compound  system  method  remark  greatest force pulling the departing fragment back [eV/Å]  height gained by the departing fragment at the maximum pull-back force [Å]
monoclinic ZrO₂ (1̄11) slab, initially bare and then modified by exchanging O for 2 F (0.8 per nm²)  recoil ejection of ZrF from the surface, outward-normal kick to the whole ZrF group incl. shared ligands, 5 Zr-O, 1 Zr-F and 1 F-Zr bonds to the surface, Zr 1.15 Å below the highest atom, 1.33 nm² cell, 0 K, one trajectory, 21.11 eV recoil, departing fragment = kicked atoms plus ligands that stayed on them, minus any that broke away  r²SCAN molecular dynamics  may be off, as the trajectory didn't conserve energy well  8.23  2.36